First-principles data

Crystal	Symmetry	Theory	Electron effective mass in the ab plane [m₀]	Conduction-band effective mass along c [m₀]
hexagonal Al₃BC₃	P6₃cm	DFT (r2SCAN)	0.67	0.78